DFT results

[LAK on r²SCAN geometries] gallium zinc oxide (amorphous, 1 Ga per 1 Zn), Zn atom (bonded to 4 O; 2.77 Å from the defect) at an O vacancy (charge +2; the missing O was bonded to 1 Ga and 3 Zn; nearest metals Ga at 2.1 Å, Zn at 2.7 Å, Zn at 2.8 Å, Zn at 2.9 Å and Ga at 3.2 Å) (remark: such values missed their lab check; a learned potential made the glass; includes a lasting rearrangement of the glass): ⁶⁷Zn C_Q = -18.1 MHz
[HSE06 on r²SCAN geometries] amorphous phase of In-Ga-Zn-O with 5:1:6 cation stoichiometry, Zn atom (neighbours O at 1.96, 2.03 and 2.03 Å; H at 1.68 Å; nearest metal Zn at 2.87 Å; 1.68 Å from the defect) at two interstitial H from a split H2 (charge 0; as one H on metal and a hydroxyl; the metals nearest to either H are Zn at 1.7 Å, Zn at 1.8 Å, In at 2.7 Å, Zn at 2.7 Å and Zn at 2.7 Å) (remark: such values missed their lab check; a learned potential made the glass): ⁶⁷Zn C_Q = 14.2 MHz, EFG asymmetry parameter η = 0.84
[DFT-r2SCAN] amorphous phase of In-Ga-Zn-O with 3:2:1 cation stoichiometry, Zn atom (bonded to 4 O; 2.51 Å from the defect) at an O vacancy with one H 2.8 Å away (charge -1; as H on metal; the missing O was bonded to 4 In; the metals nearest to the vacant site are In at 1.7 Å, In at 2.0 Å, In at 2.2 Å, In at 2.4 Å and Ga at 3.4 Å) (remark: such values missed their lab check; a learned potential made the glass; it may ionize in a larger cell; metals trap two of the electrons, and in HSE06 such forms are almost never as stable as charge +1): ⁶⁷Zn C_Q = 31.4 MHz, EFG asymmetry parameter η = 0.12
[HSE06 on r²SCAN geometries] indium zinc oxide (amorphous, 1 In per 2 Zn), Zn atom (bonded to 4 O; 3.71 Å from the defect) at interstitial H (charge +1; as a hydroxyl; nearest metals Zn at 2.4 Å, Zn at 2.4 Å, Zn at 2.5 Å, Zn at 2.6 Å and In at 2.8 Å) (remark: such values missed their lab check; a learned potential made the glass): ⁶⁷Zn C_Q = -17.6 MHz
[LAK on r²SCAN geometries] amorphous In-Zn oxide (In:Zn = 1:3), Zn atom (bonded to 3 O and 1 H; to 5 O without the defect; 1.74 Å from the defect) at an O vacancy with one H 3.5 Å away (charge -1; as H on metal; the missing O was bonded to 1 In and 3 Zn; the metals nearest to the vacant site are Zn at 1.5 Å, Zn at 2.0 Å, Zn at 2.1 Å, In at 2.1 Å and In at 3.5 Å) (remark: such values missed their lab check; a learned potential made the glass; it may ionize in a larger cell; metals trap two of the electrons, and in HSE06 such forms are almost never as stable as charge +1): ⁶⁷Zn C_Q = -15.7 MHz
[r²SCAN with semicore states] gallium zinc oxide (amorphous, 1 Ga per 5 Zn), Zn atom (bonded to 4 O at 1.94 to 2.07 Å), defect-free, quenched sample 6 (remark: such values missed their lab check; a learned potential made the glass; the sign means little, as η is near 1): ⁶⁷Zn C_Q = -16.5 MHz
[LAK on r²SCAN geometries] gallium zinc oxide (amorphous, 2 Ga per 1 Zn), Zn atom (bonded to 4 O at 1.89 to 2.00 Å), defect-free, quenched sample 8 (remark: such values missed their lab check; a learned potential made the glass; the sign means little, as η is near 1): ⁶⁷Zn C_Q = 20.5 MHz
[DFT-r2SCAN] amorphous phase of In-Ga-Zn-O with 2:1:3 cation stoichiometry, Zn atom (bonded to 4 O; 3.84 Å from the defect) at interstitial H (charge -1; as H on metal; nearest metals Zn at 1.7 Å, Ga at 1.8 Å, In at 2.6 Å, Ga at 3.0 Å and Zn at 3.0 Å) (remark: such values missed their lab check; a learned potential made the glass; usually not the lowest form at this charge): ⁶⁷Zn C_Q = 14.0 MHz, EFG asymmetry parameter η = 0.11
[HSE06 on r²SCAN geometries] indium zinc oxide (amorphous, 1 In per 1 Zn), Zn atom (bonded to 4 O; 2.30 Å from the defect) at interstitial H (charge -1; as a hydroxyl; nearest metals Zn at 2.3 Å, In at 2.5 Å, Zn at 2.5 Å, Zn at 2.7 Å and In at 3.0 Å) (remark: such values missed their lab check; a learned potential made the glass; it may ionize in a larger cell; metals trap two of the electrons, and in HSE06 such forms are almost never as stable as charge +1; includes a lasting rearrangement of the glass): ⁶⁷Zn C_Q = -24.3 MHz
[LAK on r²SCAN geometries] amorphous phase of In-Ga-Zn-O with 1:3:6 cation stoichiometry, Zn atom (bonded to 4 O; 3.96 Å from the defect) at an O vacancy holding two H (charge 0; as two H on metals; the missing O was bonded to 2 Ga and 1 Zn; nearest metals Ga at 1.8 Å, Ga at 1.9 Å, Zn at 2.5 Å, Ga at 2.6 Å and Zn at 3.2 Å) (remark: such values missed their lab check; a learned potential made the glass): ⁶⁷Zn C_Q = -35.8 MHz
[LAK on r²SCAN geometries] amorphous In-Ga-Zn oxide (In:Ga:Zn = 5:1:3), Zn atom (bonded to 4 O; to 5 O without the defect; 2.23 Å from the defect) at an O vacancy holding two H (charge +2; as one H on metal and a hydroxyl; the missing O was bonded to 2 In, 1 Ga and 1 Zn; nearest metals In at 2.2 Å, Zn at 2.2 Å, In at 2.3 Å, Ga at 2.3 Å and In at 3.4 Å) (remark: such values missed their lab check; a learned potential made the glass): ⁶⁷Zn C_Q = 42.1 MHz
[DFT-r2SCAN] amorphous In-Zn oxide (In:Zn = 1:5), Zn atom (bonded to 4 O; 3.62 Å from the defect) at interstitial H (charge -1; as H on metal; nearest metals Zn at 1.6 Å, Zn at 1.9 Å, Zn at 2.1 Å, Zn at 3.0 Å and Zn at 3.1 Å) (remark: such values missed their lab check; a learned potential made the glass; usually not the lowest form at this charge): ⁶⁷Zn C_Q = -15.7 MHz, EFG asymmetry parameter η = 0.70
[LAK on r²SCAN geometries] amorphous phase of In-Ga-Zn-O with 2:1:2 cation stoichiometry, Zn atom (bonded to 4 O; 3.98 Å from the defect) at an O vacancy (charge +2; the missing O was bonded to 1 In, 1 Ga and 1 Zn; nearest metals Ga at 1.9 Å, Zn at 2.0 Å, In at 2.6 Å, Ga at 3.3 Å and Ga at 3.3 Å) (remark: such values missed their lab check; a learned potential made the glass; includes a lasting rearrangement of the glass): ⁶⁷Zn C_Q = 18.0 MHz
[HSE06 on r²SCAN geometries] indium zinc oxide (amorphous, 2 In per 1 Zn), Zn atom (bonded to 4 O; 3.99 Å from the defect) at an O vacancy (charge 0; the missing O was bonded to 4 In; nearest metals In at 1.4 Å, In at 2.0 Å, In at 2.4 Å, In at 2.8 Å and Zn at 3.7 Å) (remark: such values missed their lab check; a learned potential made the glass): ⁶⁷Zn C_Q = -23.2 MHz
[DFT-r2SCAN] amorphous Ga-Zn oxide (Ga:Zn = 5:1), Zn atom (neighbours O at 1.89, 2.09 and 2.11 Å; H at 1.67 Å; nearest metal Ga at 2.70 Å; 1.67 Å from the defect) at an O vacancy holding one H (charge -1; as H on metal; the missing O was bonded to 2 Ga and 1 Zn; nearest metals Ga at 1.4 Å, Ga at 1.8 Å, Zn at 2.8 Å, Ga at 3.2 Å and Ga at 3.3 Å) (remark: such values missed their lab check; a learned potential made the glass; metals trap two of the electrons): ⁶⁷Zn C_Q = -26.5 MHz, EFG asymmetry parameter η = 0.24
[LAK on r²SCAN geometries] amorphous phase of In-Ga-Zn-O with 3:1:1 cation stoichiometry, Zn atom (bonded to 4 O; 3.66 Å from the defect) at an O vacancy (charge 0; the missing O was bonded to 2 In and 2 Zn; nearest metals Zn at 1.6 Å, Zn at 1.8 Å, In at 1.8 Å, In at 2.5 Å and Zn at 3.7 Å) (remark: such values missed their lab check; a learned potential made the glass): ⁶⁷Zn C_Q = -30.9 MHz